DFT results

Task: estimate the MACE-MPA-0 (machine-learned potential) result for Ba2Au2Sn (space group Immm, no. 71) (under biaxial strain of -1.5% in the (100) plane) (remark: without LO-TO splitting).
Answer: top optical phonon 91 cm-1

Q: What does HSE06 hybrid DFT give for SrMn2Sb2 (space group P-3m1, no. 164) (remark: not the ground state; doubtful: it relaxed to a cell whose proportions differ from the given one's by over 8%; without LO-TO splitting)?
A: The top optical phonon is 176 cm-1.

Task: estimate the HSE06 hybrid DFT result for CdZn5S4Se2 (space group P3m1, no. 156) (remark: without LO-TO splitting).
Answer: top optical phonon 333 cm-1

Q: What does rev-vdW-DF2 give for AlBN2 (space group Cm, no. 8) (under biaxial strain of -0.75% in the (001) plane) (remark: without LO-TO splitting)?
A: The top optical phonon is 1123 cm-1.

Q: What does DFT (PBEsol) give for Nb5W3 (space group P4/mmm, no. 123) (remark: without LO-TO splitting)?
A: The top optical phonon is 253 cm-1.

Q: What does r2SCAN meta-GGA give for Be3HgTe4 (space group P-43m) (+1.5% biaxial strain in the (110) plane) (remark: without LO-TO splitting)?
A: The top optical phonon is 460 cm-1.

Task: estimate the HSE06 hybrid DFT result for Li2GeSe3 (space group Imm2, no. 44) (under biaxial strain of +1% in the (001) plane) (remark: without LO-TO splitting).
Answer: top optical phonon 354 cm-1

Q: What does DFT (PBEsol) give for Cd4STe3 (space group Cm) (remark: without LO-TO splitting)?
A: The top optical phonon is 259 cm-1.

Task: estimate the PET-OMAD-S (machine-learned potential) result for In6PAs4Sb (space group Pmm2) (remark: without LO-TO splitting).
Answer: top optical phonon 296 cm-1

Task: estimate the DFT (PBEsol) result for ordered ZrTa0.5Nb2.5S6 (space group P1, no. 1) (remark: without LO-TO splitting).
Answer: top optical phonon 424 cm-1

Task: estimate the DFT (PBEsol) result for ordered Mg0.25Cd0.25Hg0.25Zn0.25Te (space group Pm, no. 6) (remark: without LO-TO splitting).
Answer: top optical phonon 248 cm-1

Q: What does HISS give for LiK2BiF6 (space group R-3, no. 148) (remark: without LO-TO splitting)?
A: The top optical phonon is 476 cm-1.